- orthorhombic Mn3Te2Cl4 (space group Pnnm): HSE06+D3 net magnetization 0.00 μ_B/atom
- hexagonal SmTc3B2 (space group P6/mmm): r²SCAN (remark: 4f moments left out) net magnetization 0.00 μ_B/atom
- rhombohedral CuIn2Si2N5 (space group R-3m): r²SCAN net magnetization 0.00 μ_B/atom
- monoclinic LiSr3OsO6 (space group C2/c): r²SCAN net magnetization 0.00 μ_B/atom
- orthorhombic Co4RhPt3 (space group Pmm2): r²SCAN net magnetization 1.33 μ_B/atom
- tetragonal BaSiBi2 (space group P4/mmm): r²SCAN net magnetization 0.00 μ_B/atom
- trigonal Sn(SeO3)2 (stannic selenite) (space group P-3): r2SCAN+U+rVV10 net magnetization 0.00 μ_B/atom
- tetragonal Cr2CoGa (space group P4mm): r²SCAN net magnetization 0.04 μ_B/atom
- triclinic Cu2RuO5 (space group P1): HSE06 net magnetization 0.12 μ_B/atom
- monoclinic MgBe8P6 (space group P2/m): r²SCAN net magnetization 0.00 μ_B/atom
- rhombohedral SmAgUO5 (space group R-3m): r²SCAN (remark: 4f moments left out) net magnetization 0.00 μ_B/atom
- cubic ZrTiF6 (space group Fm-3m): r2SCAN+U net magnetization 0.00 μ_B/atom
- triclinic Cu4FeTiO6 (space group P1): r2SCAN+U net magnetization 0.00 μ_B/atom
- CoFeNb2Te4 (space group P3m1): r²SCAN net magnetization 0.00 μ_B/atom
- tetragonal MnIrGa (space group I-4m2): r²SCAN net magnetization 0.00 μ_B/atom
- monoclinic LaNbO3 (space group P21): r²SCAN net magnetization 0.00 μ_B/atom
- Bi2TcO5 (space group P4/ncc): r2SCAN+rVV10 net magnetization 0.00 μ_B/atom
- triclinic GeNbO4 (space group P-1): r²SCAN net magnetization 0.00 μ_B/atom
- cubic Ti4Fe3Cu (space group Im-3m): r²SCAN net magnetization 0.05 μ_B/atom
- tetragonal Ti3Cu3Sb4 (space group P4/mmm): r2SCAN+rVV10 net magnetization 0.00 μ_B/atom
- CBi2 (space group P-3m1): HSE06+D3 net magnetization 0.00 μ_B/atom
- hexagonal TiSi2N4 (space group P63/mmc): r²SCAN net magnetization 0.00 μ_B/atom
- orthorhombic CaCdSe2 (space group Pmn21): r²SCAN net magnetization 0.00 μ_B/atom
- monoclinic BaTiAs2 (space group C2/c): r²SCAN net magnetization 0.00 μ_B/atom